Simulation summary

## a-HfO2 with a surface OH coverage of 6.7 per nm², reaction [C5H7O2]* + HfCpCl3 → Cl* + [C5H7O2]Hf(C5H5)Cl2* (HfCpCl3 = trichloro(cyclopentadienyl)hafnium) at a full inhibitor layer of acetylacetone (enol) (bound by Hacac + OH* → C5H7O2* + H2O; 3.3 per nm²), in-plane cell area 1.19 nm², pressure of the gas 10 Pa
transition-state theory on rev-vdW-DF2//r2SCAN+rVV10 results
remark: not checked against measurements; from a constrained structure, not a true saddle; one patch of a glass that a learned potential made; the true top may be higher; with estimated vibrations
Arrhenius parameter E_a for the rate constant from the adsorbed state at 250 °C: 1.43 eV
log10(k/s⁻¹) from the adsorbed state at 250 °C: -1.8
log10 of forward reaction events per site per second at 250 °C, disregarding the reverse reaction: -11.7

## clean Mo(110) surface, reaction C11H19O2* + H2 → Hthd + H* at a full inhibitor layer of 2,2,6,6-tetramethyl-3,5-heptanedione (enol) (bound by Hthd → C11H19O2* + ½ H2; 1.3 per nm²), in-plane cell area 1.54 nm², pressure of the gas 10 Pa
transition-state theory on rev-vdW-DF2//r2SCAN+rVV10 results
remark: r2SCAN+rVV10 missed its lab check on layers' densities and losses; a bond of the adsorbed molecule is much longer than in the gas; a higher saddle may lie on the way
Arrhenius parameter E_a for the rate constant from the adsorbed state at 250 °C: 1.03 eV
log10(k/s⁻¹) from the adsorbed state at 250 °C: 2.4

## bare TiN(100), reaction MoO2(acac)2 → C10H13MoO6* + H* (by C-H scission, on the surface's metal atoms; MoO2(acac)2 = bis(acetylacetonato)dioxomolybdenum) at a full inhibitor layer of butanethiol (bound by BuSH → C4H9S* + ½ H2; 5.6 per nm²), 1.78 nm² cell, gas at 10 Pa
transition-state theory on rev-vdW-DF2//r2SCAN+rVV10 results
remark: not checked against measurements; from a constrained structure, not a true saddle; its electronic state is in doubt; the reference layer relaxed to a lower form; with estimated vibrations
Arrhenius parameter E_a for the rate constant from the adsorbed state at 250 °C: 4.14 eV
log10(k/s⁻¹) from the adsorbed state at 250 °C: -30.8

## model SiOCH: methylated a-SiO2, 2.8 Si-CH3 nm⁻², 1.4 OH nm⁻², reaction O-H* + Co(iPr-amd)2 → O-Co(iPr-amd)* + HiPr-amd (Co(iPr-amd)2 = bis(N,N'-diisopropylacetamidinato)cobalt) at a full inhibitor layer of (dimethylamino)trimethylsilane (bound by SiMe3(NMe2) + H* → SiC3H9* + C2H7N; 0.7 per nm²), in-plane cell area 1.45 nm², pressure of the gas 10 Pa
transition-state theory on rev-vdW-DF2//r2SCAN+rVV10 results
remark: not checked against measurements; from a constrained structure, not a true saddle; one patch of a glass that a learned potential made; the slab may have a lower form; with estimated vibrations
Arrhenius parameter E_a for the rate constant from the adsorbed state at 250 °C: 0.47 eV
log10(k/s⁻¹) from the adsorbed state at 250 °C: 7.0
log10 of the reaction probability at 250 °C: -7.0

## Co native oxide surface model: wurtzite CoO(0001), 5.7 OH/nm², all bridging, reaction [C2H5O]* + Ru(tmm)(CO)3 → [C2H5O]Ru(tmm)(CO)2* + CO (Ru(tmm)(CO)3 = tricarbonyl(trimethylenemethane)ruthenium) at a full inhibitor layer of ethanol (bound by EtOH + OH* → C2H5O* + H2O; 5.7 per nm²), in-plane cell area 1.40 nm², pressure of the gas 10 Pa
transition-state theory on HSE06-D3(BJ)//r2SCAN+rVV10 results
remark: not checked against measurements; from a constrained structure, not a true saddle; with estimated vibrations
Arrhenius parameter E_a for the rate constant from the adsorbed state at 250 °C: 5.01 eV
log10(k/s⁻¹) from the adsorbed state at 250 °C: -35.2
log10 of the reaction probability at 250 °C: -50.3

## a-Si3N4 with 4.3 NH2/nm² and 4.3 NH/nm², reaction N-H* + HfCl4 → N-HfCl3* + HCl at a full inhibitor layer of phenol (bound by phenol → C6H5O* + H*; 1.7 per nm²), less one molecule per cell,, in-plane cell area 1.16 nm², pressure of the gas 10 Pa
transition-state theory on HSE06-D3(BJ)//r2SCAN+rVV10 results
remark: not checked against measurements; its edge-sharing tetrahedra may be unusually reactive; one patch of a glass that a learned potential made; the slab has a lower form; with estimated vibrations
Arrhenius parameter E_a for the rate constant from the adsorbed state at 250 °C: 0.32 eV
log10(k/s⁻¹) from the adsorbed state at 250 °C: 10.1
log10 of the reaction probability at 250 °C: 0.0

## pristine C54-TiSi2(001), reaction Hf(NMe2)4 → C8H23HfN4* + H* (by C-H scission; Hf(NMe2)4 = tetrakis(dimethylamido)hafnium) at a full inhibitor layer of butanal (bound by butanal → C4H7O* + H*; 3.8 per nm²), in-plane cell area 1.57 nm², pressure of the gas 10 Pa
transition-state theory on optB88-vdW//r2SCAN+rVV10 results
remark: not checked against measurements; an unconfirmed saddle; the inhibitors move aside, over an unknown barrier; the slab has a lower form; with estimated vibrations
Arrhenius parameter E_a for the rate constant from the adsorbed state at 250 °C: 0.88 eV
log10(k/s⁻¹) from the adsorbed state at 250 °C: -0.5
log10 of the reaction probability at 250 °C: -8.6

## bare NiAl(110), reaction MoF6 → MoF5* + F*, 0.92 nm² cell, gas at 10 Pa
transition-state theory on r2SCAN+rVV10 results
remark: this method missed its lab check on sticking probabilities; a higher saddle may lie on the way; a lower path may exist; other bonds change too; the adsorbed molecule has a nearly broken bond
Arrhenius parameter E_a for the rate constant from the adsorbed state at 250 °C: 0.04 eV
log10 of the pre-exponential factor for the reaction from the adsorbed state in s⁻¹ at 250 °C: 12.9
log10(k/s⁻¹) from the adsorbed state at 250 °C: 12.6

## bare Ru(0001), reaction C4H11O3Si* + H2 → Si(nBu)(OH)3 + H* at a full inhibitor layer of butyltrihydroxysilane (bound by Si(nBu)(OH)3 → SiC4H11O3* + ½ H2; 5.1 per nm²), 1.57 nm² cell, gas at 10 Pa
transition-state theory on optB88-vdW//r2SCAN+rVV10 results
remark: r2SCAN+rVV10 missed its lab check on layers' densities and losses
Arrhenius parameter E_a for the rate constant from the adsorbed state at 250 °C: 0.63 eV
log10(k/s⁻¹) from the adsorbed state at 250 °C: 6.8
log10 of the reaction probability at 250 °C: -10.7

## clean Cu(111) surface, reaction HfCl4 → HfCl4* (between the inhibitors) at a full inhibitor layer of phenylphosphonic acid (bound by PhPO3H2 → PC6H6O3* + ½ H2; 4.7 per nm²), less one molecule per cell,, in-plane cell area 1.48 nm², pressure of the gas 10 Pa
transition-state theory on r2SCAN+rVV10 results
remark: not checked against measurements; from a constrained structure, not a true saddle; the inhibitors move aside, over an unknown barrier; the top may be a constrained point on the way into the layer; with estimated vibrations
Arrhenius parameter E_a for the rate constant from the adsorbed state at 250 °C: 0.35 eV
log10 of the pre-exponential factor for the reaction from the adsorbed state in s⁻¹ at 250 °C: 12.1
log10(k/s⁻¹) from the adsorbed state at 250 °C: 8.7
log10(k_rev/s⁻¹) at 250 °C: -7.5
log10 of the reaction probability at 250 °C: -2.9

## (110)-oriented silicon terminated with one hydrogen per topmost surface atom, reaction Si-H* + GeCl4 → Si-Cl* + GeHCl3, in-plane cell area 1.25 nm², pressure of the gas 10 Pa
transition-state theory on r2SCAN+rVV10 results
remark: this method missed its lab check on sticking probabilities
Arrhenius parameter E_a for the rate constant from the adsorbed state at 250 °C: 1.73 eV
log10 of the pre-exponential factor for the reaction from the adsorbed state in s⁻¹ at 250 °C: 12.1
log10(k/s⁻¹) from the adsorbed state at 250 °C: -4.6
log10(k_rev/s⁻¹) at 250 °C: -8.6
log10 of the reaction probability at 250 °C: -18.4

## clean W(110) surface, reaction [C4H9S]* + SiH2I2 → I* + [C4H9S]SiH2I* at a full inhibitor layer of butanethiol (bound by BuSH → C4H9S* + ½ H2; 6.1 per nm²), less one molecule per cell,, in-plane cell area 1.48 nm², pressure of the gas 10 Pa
transition-state theory on r2SCAN+rVV10 results
remark: not checked against measurements; from a constrained structure, not a true saddle; the reference layer relaxed to a lower form; the top may be a constrained point on the way into the layer; with estimated vibrations
Arrhenius parameter E_a for the rate constant from the adsorbed state at 400 °C: 0.03 eV
log10 of the pre-exponential factor for the reaction from the adsorbed state in s⁻¹ at 400 °C: 13.2
log10(k/s⁻¹) from the adsorbed state at 400 °C: 12.9
log10 of the reaction probability at 400 °C: -1.9

## clean CoSi2(111) terminated by a Si-Co-Si trilayer, reaction aniline → C6H6N* + H* (by C-H scission), in-plane cell area 1.10 nm², pressure of the gas 10 Pa
transition-state theory on rev-vdW-DF2//r2SCAN+rVV10 results
remark: this method missed its lab check on sticking probabilities
Arrhenius parameter E_a for the rate constant from the adsorbed state at 250 °C: 0.76 eV
log10(k/s⁻¹) from the adsorbed state at 250 °C: 4.8
log10(k_rev/s⁻¹) at 250 °C: 8.1
log10 of the reaction probability at 250 °C: -4.2

## OH-terminated a-MoO3 (4.1 OH/nm²) as a model for molybdenum native oxide, reaction C4H10O3P* + H2O → BuPO3H2 + OH* at a full inhibitor layer of butylphosphonic acid (bound by BuPO3H2 + OH* → PC4H10O3* + H2O; 3.4 per nm²), in-plane cell area 1.46 nm², pressure of the gas 10 Pa
transition-state theory on ωB97M-V//r2SCAN+rVV10 results
remark: r2SCAN+rVV10 missed its lab check on layers' densities and losses; from a constrained structure, not a true saddle; one patch of a glass that a learned potential made; with estimated vibrations
Arrhenius parameter E_a for the rate constant from the adsorbed state at 250 °C: 1.46 eV
log10(k/s⁻¹) from the adsorbed state at 250 °C: 0.2
log10 of the reaction probability at 250 °C: -11.9

## amorphous WO3 with 4.1 OH per nm² (a model of tungsten's native oxide), carrying the product of O-H* + Ru(acac)3 → O-Ru(acac)2* + Hacac, reaction Ru(acac)2* + H2 → RuH(acac)* + Hacac, in-plane cell area 1.46 nm², pressure of the gas 10 Pa
transition-state theory on rev-vdW-DF2//r2SCAN+rVV10 results
remark: not checked against measurements; an approximate top, which may be no true saddle; an unconfirmed saddle; one patch of a glass that a learned potential made; the precursor's own reaction is doubtful; with estimated vibrations
Arrhenius parameter E_a for the rate constant from the adsorbed state at 250 °C: 1.48 eV
log10(k/s⁻¹) from the adsorbed state at 250 °C: -2.8
log10(k_rev/s⁻¹) at 250 °C: 8.4
log10 of the reaction probability at 250 °C: -16.2

## OH-covered Cu2O(100) (5.6 bridging OH per nm²), a model for native Cu oxide, reaction Ru(EtCp)2 → C14H17Ru* + H* (by C-H scission, and then H2O leaves to the gas; Ru(EtCp)2 = bis(ethylcyclopentadienyl)ruthenium) at a full inhibitor layer of 3-hexyne (bound by hexyne + H* → C6H11*; 2.8 per nm²), in-plane cell area 1.43 nm², pressure of the gas 10 Pa
transition-state theory on rev-vdW-DF2//r2SCAN+rVV10 results
remark: not checked against measurements; from a constrained structure, not a true saddle; the highest top is that of the by-product's leaving; with estimated vibrations
Arrhenius parameter E_a for the rate constant from the adsorbed state at 250 °C: 2.37 eV
log10(k/s⁻¹) from the adsorbed state at 250 °C: -8.8
log10 of the reaction probability at 250 °C: -22.0

## bare Co(0001), reaction CoCp(CO)2 → Co(C5H5)(CO)* + CO* (CoCp(CO)2 = dicarbonyl(cyclopentadienyl)cobalt) at a full inhibitor layer of aniline (bound by aniline → C6H6N* + ½ H2; 2.0 per nm²), less one molecule per cell,, 1.47 nm² cell, gas at 10 Pa
transition-state theory on rev-vdW-DF2//r2SCAN+rVV10 results
remark: not checked against measurements; from a constrained structure, not a true saddle; with estimated vibrations
Arrhenius parameter E_a for the rate constant from the adsorbed state at 250 °C: 0.12 eV
log10(k/s⁻¹) from the adsorbed state at 250 °C: 12.0
log10(k_rev/s⁻¹) at 250 °C: 6.0
log10 of the reaction probability at 250 °C: 0.0

## OH-terminated disordered RuO2 layer on Ru(0001) at 3.8 OH/nm², modelling native ruthenium oxide, reaction [C4H9S]* + MoCl5 → Cl* + [C4H9S]MoCl4 at a full inhibitor layer of butanethiol (bound by BuSH + OH* → C4H9S* + H2O; 3.8 per nm²), less one molecule per cell,, in-plane cell area 1.57 nm², pressure of the gas 10 Pa
transition-state theory on rev-vdW-DF2//r2SCAN+rVV10 results
remark: not checked against measurements; from a constrained structure, not a true saddle; its electronic state is in doubt; one patch of a glass that a learned potential made; the adsorbed precursor is ionized, so this holds only at about one per cell; the reference layer relaxed to a lower form; with estimated vibrations
Arrhenius parameter E_a for the rate constant from the adsorbed state at 400 °C: 0.22 eV
log10(k/s⁻¹) from the adsorbed state at 400 °C: 9.4

## a-Al2O3 with a surface OH coverage of 7.2 per nm², reaction O-H* + MoO2(acac)2 → O-MoO2(acac)* + Hacac (MoO2(acac)2 = bis(acetylacetonato)dioxomolybdenum) at a full inhibitor layer of acetic acid (bound by AcOH + OH* → C2H3O2* + H2O; 5.4 per nm²), in-plane cell area 1.11 nm², pressure of the gas 10 Pa
transition-state theory on HSE06-D3(BJ)//r2SCAN+rVV10 results
remark: not checked against measurements; crowded by its periodic images; one patch of a glass that a learned potential made; the inhibitors move aside, over an unknown barrier; the reference layer relaxed to a lower form; the slab has a lower form; with estimated vibrations
Arrhenius parameter E_a for the rate constant from the adsorbed state at 250 °C: 2.76 eV
log10(k/s⁻¹) from the adsorbed state at 250 °C: -16.4